{"formula": "gaseous Ir(OAc)", "case": "name: (acetato)iridium", "xc": "G0W0@ωB97X-D3(BJ)//ωB97X-D3(BJ)", "remark": "not checked against measurements; a ground state's spin is unsure", "binding energy of occupied level 1 (counted from the highest, with levels of like energy grouped) [eV]": 7.9, "binding energy of occupied level 2 (counted from the highest, with levels of like energy grouped) [eV]": 8.1, "binding energy of occupied level 3 (counted from the highest, with levels of like energy grouped) [eV]": 8.3, "binding energy of occupied level 4 (counted from the highest, with levels of like energy grouped) [eV]": 8.7, "binding energy of occupied level 5 (counted from the highest, with levels of like energy grouped) [eV]": 9.0, "binding energy of occupied level 6 (counted from the highest, with levels of like energy grouped) [eV]": 9.0}
{"formula": "α-Al₂O₃", "case": "Ga–Zr defect pair (Ga_Al–Zr_Al), most stable geometry for each charge state", "xc": "HSE06 hybrid DFT", "remark": "not checked against measurements", "change in formation energy at a hydrostatic volume change of -1.5% (charge +1, Fermi level at the valence band top) [meV]": 327, "change in formation energy at a hydrostatic volume change of +1.5% (charge +1, Fermi level at the valence band top) [meV]": -316, "change in formation energy at -2% biaxial strain in the (001) plane (charge +1, Fermi level at the valence band top) [meV]": 858, "change in formation energy at +2% biaxial strain in the (001) plane (charge +1, Fermi level at the valence band top) [meV]": -586, "change in formation energy at -1% strain under uniaxial stress along [100] (charge +1, Fermi level at the valence band top) [meV]": 146, "change in formation energy at +1% strain under uniaxial stress along [100] (charge +1, Fermi level at the valence band top) [meV]": -107}
{"formula": "bare Si(100), with buckled dimers (p(2×2))", "case": "band of the antisymmetric Si-C stretch of CH3 bonded to Si (mixed with the rock of CH3 bonded to Si; 2 modes per cell) at the reacting site after the step SiMe3(NMe2) → SiMe3* + NMe2*, 1.2 nm² cell", "xc": "DFT (PBEsol)", "remark": "not checked against measurements; the product may have lower forms", "infrared intensity (per cell, field normal to the surface) [km/mol]": 0.0}
{"formula": "monoclinic HfO2", "sg": "P21/c", "case": "C on O's site next to Nb on Hf's site, charge +2, spin 1/2, on the O site with 3 Hf at a mean 2.08 Å, about C1 symmetry, nucleus: Hf with 7 O at 2.02 to 2.24 Å, 3.1 Å from the atom with the most spin", "xc": "HSE06 hybrid DFT", "net spin on the atom (in its Voronoi cell) [electrons]": 0.010, "net s spin on the atom (in its PAW sphere) [electrons]": 0.001, "net p spin on the atom (in its PAW sphere) [electrons]": 0.001, "net d spin on the atom (in its PAW sphere) [electrons]": 0.008}
{"formula": "single W adatom on Cu(100) with Pd in a quarter of its top layer", "xc": "RPBE", "remark": "not checked against measurements; functionals disagree on its spin; the added element's arrangement is assumed", "hopping diffusion barrier in the easiest direction [eV]": 0.730, "barrier for exchange with a surface atom [eV]": 0.365}
{"formula": "InAlP2 (P-4m2) with C on 1.56% of the P sites (3.4×10²⁰ cm⁻³)", "case": "ordered alloy, periodic array of neutral dopants, at the undoped r2SCAN lattice, no spin-orbit coupling", "xc": "TASK on r2SCAN geometries", "remark": "not checked against measurements", "Fermi level below the valence band edge [eV]": 0.150, "Fermi level below the conduction band edge [eV]": 2.712}
{"formula": "SiH₂I₂* → SiH₂I* + I* on Si-terminated PtSi(011) (b < a < c) with 5.1 F nm⁻² preadsorbed", "case": "1.58 nm² surface supercell", "xc": "harmonic transition-state theory on rev-vdW-DF2", "remark": "this method missed its lab check on clean surfaces' barriers; it may split as it lands; the barrier may be too high, as the path starts above the reactants' lowest state; the surface itself rearranges; the layer rearranges into a higher form than its reference, and a lower one may exist", "log10 of the forward rate constant in s⁻¹ (200 °C)": 1.8, "log10 of the forward rate constant in s⁻¹ (300 °C)": 3.8, "log10 of the forward rate constant in s⁻¹ (400 °C)": 5.1}
{"formula": "interstitial H near the Si(001)/Al₂O₃ interface", "case": "1.0 Å into the amorphous Al2O3 from interface 2, the lower (001) face of Si against Al2O3, bonded to 1 O at charge +1, bonded to 1 Si at charge -1, Fermi level at the VBM of Si, against H2 molecules", "xc": "r2SCAN meta-GGA", "remark": "one site in one model; its depth differs with its charge; not checked against measurements", "formation energy (charge -1) [eV]": 0.99}